Q: What does PBEsol give for boundary diffusion of S in hcp Ru along the (11-22)[1-100] symmetric tilt boundary (remark: the same calculation in r2SCAN missed its lab check)?
A: The activation energy including any defect formation (along [1-100]) is 2.93 eV, the activation energy including any defect formation (along [11-2-3]) is 2.27 eV, the activation energy in the easiest direction minus the bulk's is -0.96 eV and the activation energy in the easiest direction minus the bulk's, plus the segregation energy is -1.84 eV.

Q: What does r2SCAN give for zirconium diffusing along a symmetric Σ3 (111)[1-10] tilt boundary in FCC aluminum (remark: this method missed its lab check)?
A: The activation energy including any defect formation (along [1-10]) is 1.91 eV, the activation energy including any defect formation (along [11-2]) is 1.91 eV, the activation energy in the easiest direction minus the bulk's is 0.00 eV and the activation energy in the easiest direction minus the bulk's, plus the segregation energy is -0.23 eV.

Task: estimate the PBEsol result for yttrium volume diffusion in crystalline fcc rhodium (remark: the same calculation in r2SCAN missed its lab check).
Answer: activation energy including any defect formation 3.47 eV

Task: estimate the RPBE result for copper diffusing along a symmetric Σ3 (111)[1-10] tilt boundary in FCC iridium (remark: the same calculation in r2SCAN missed its lab check).
Answer: activation energy including any defect formation (along [1-10]) 3.25 eV, activation energy including any defect formation (along [11-2]) 3.25 eV, activation energy in the easiest direction minus the bulk's -0.56 eV and activation energy in the easiest direction minus the bulk's, plus the segregation energy -0.76 eV

Task: estimate the PBEsol result for W diffusion along the Σ11 (113)[1-10] symmetric tilt grain boundary in bcc Mo (remark: the same calculation in r2SCAN missed its lab check).
Answer: activation energy including any defect formation (along [1-10]) 2.36 eV, activation energy including any defect formation (along [33-2]) 2.58 eV, activation energy in the easiest direction minus the bulk's -2.11 eV and activation energy in the easiest direction minus the bulk's, plus the segregation energy -2.09 eV

Q: What does RPBE give for gallium diffusion along the CSL heterointerface of Rh(111) and O-terminated low-quartz SiO2(0001) (matched at 13:4 surface cells, rotated by 13.9°, SiO2 strained by -1.5% and -1.5%) (remark: the same calculation in r2SCAN missed its lab check; an idealized interface)?
A: The activation energy including any defect formation (along [-101]) is 1.88 eV, the activation energy including any defect formation (along [1-21]) is 1.88 eV, the activation energy in the easiest direction minus the bulk's is -1.26 eV and the activation energy in the easiest direction minus the bulk's, plus the segregation energy is -2.26 eV.

Task: estimate the RPBE result for O diffusion along the coincidence interface of Ir(111) with TiN(001) (matched at 16:11 surface cells, rotated by 4.3°, TiN strained by 3.6% and 0.3%) (remark: the same calculation in r2SCAN missed its lab check; an idealized interface).
Answer: activation energy including any defect formation (along [-101]) 1.63 eV, activation energy including any defect formation (along [1-21]) 1.63 eV, activation energy in the easiest direction minus the bulk's -1.00 eV and activation energy in the easiest direction minus the bulk's, plus the segregation energy -3.44 eV

Q: What does RPBE give for O diffusion along the Σ19 (116)[1-10] symmetric tilt grain boundary in bcc W (remark: the same calculation in r2SCAN missed its lab check)?
A: The activation energy including any defect formation (along [1-10]) is 0.95 eV, the activation energy including any defect formation (along [33-1]) is 3.21 eV, the activation energy in the easiest direction minus the bulk's is 0.75 eV and the activation energy in the easiest direction minus the bulk's, plus the segregation energy is -2.58 eV.